Simulation summary

PBEsol+DMFT run on Ti₄In₃, (0001) surface slab, thickness ≈ 12 Å, indexed as {0001} in the underlying hexagonal cell, Mg substituted for the outermost In finished: largest lasting moment of a d shell in the paramagnet = 0.958 μB, largest instantaneous moment of a d shell = 1.947 μB, mass enhancement of the quasiparticles = 1.439
HSE12s run on MgZn₂Te₃ (010) (space group Cc), 19.8 Å thin film finished: theoretical smallest direct gap = 2.749 eV
DFT (PBEsol) run on WTiSn₂S₈ (space group C2/m), neutral S_Sn center, supercell size: 24 atoms (remark: doubtful: the cell's symmetry or starting geometry may have kept it from a lower structure) finished: density of states within about 0.4 eV of the Fermi level = 0.346 states/eV per atom
r2SCAN meta-GGA run on CrNi5Zn4 (space group P4/mmm), (110) surface, 3.6 Å film finished: theoretical band gap = 0.00 eV
r2SCAN meta-GGA run on Fe₂AlSi (110) (space group P4/mmm), 7.9 Å thin film finished: mean distance to the nearest neighbour = 2.363 Å, distance between the film's outermost nuclei = 6.147 Å, shortest distance between two atoms = 2.318 Å
HSE06 hybrid DFT run on In₄GaAl₃N₈ (space group Pm) finished: theoretical widest gap near the Fermi level = 2.128 eV, theoretical gap between filled and empty levels = 2.128 eV
HISS+SOC run on Li₂SrSnSe₄ (100) (space group I-42m), 7.0 Å thin film finished: ionization energy = 7.16 eV
DFT (PBEsol) run on Zn₂CdO₃ (110) (space group Cmc2₁), 10.1 Å thin film finished: ionization energy = 5.81 eV
DFT (PBEsol) run on In₃SbTe₂ (space group C2/m) finished: lattice constant a = 7.473 Å, lattice constant b = 12.94 Å, lattice constant c = 4.330 Å
SOGGA run on Ti₃Fe₄Ga (space group P4/mmm) finished: density of states within about 0.2 eV of the Fermi level = 0.642 states/eV per atom
MACE-MPA-0 (machine-learned potential) run on ordered W₀.₂Mo₀.₈Ge₂ (space group Fmmm), As_Ge center (next to 5 Ge, 2 Mo and 3 W), on 1 of 30 sublattice sites finished: substitution energy = 0.37 eV
HSE06 hybrid DFT run on MoRh₂Al (space group P4/mmm) (remark: doubtful: it includes the strain energy of another functional's geometry) finished: energy of formation = -0.77 eV/atom
optB88-vdW run on Nb₂ZnAl₃ (10-10) (space group P6₃/mmc), 8.9 Å thin film finished: work function = 4.45 eV
r2SCAN meta-GGA run on AcZnAsO (space group P4/nmm) finished: volume = 20.4 Å³/atom
r2SCAN+D3(BJ) run on Mg₃Sc₄Cu (110) (space group P4/mmm), 6.9 Å thin film (remark: doubtful: it includes the strain energy of another functional's geometry) finished: surface energy = 1.39 J/m2
r2SCAN meta-GGA run on LaYO₃ (space group Imma), Ca_La center, on 1 of 6 sublattice sites finished: lattice constant a = 6.004 Å, lattice constant b = 8.708 Å, lattice constant c = 5.926 Å, mean distance from the doped site to its 5 nearest neighbours = 2.397 Å, change in volume per atom = 0.207 %